{"formula": "NaZr4Te8", "sg": "R-3m", "xc": "r2SCAN", "net magnetic moment [μB per atom]": 0.00}
{"formula": "Ba3Sn4Bi", "sg": "I4/mcm, #140", "xc": "r2SCAN+rVV10", "volume [Å³ per atom]": 35.4}
{"formula": "Zr6CoBi2", "sg": "P-62m", "case": "(10-10) surface, no spin", "xc": "r2SCAN", "surface energy [J/m²]": 1.32}
{"formula": "La5Ni2Al3", "sg": "Cmcm, #63", "case": "(111) face, non-spin-polarized", "xc": "r2SCAN", "work function [eV]": 2.92}